Simulation summary

formula & space group & functional & shear elastic modulus [GPa] & modulus of elasticity [GPa] \\
\hline
HoErOs4 & P63mc & r2SCAN+rVV10 & 52 & 145 \\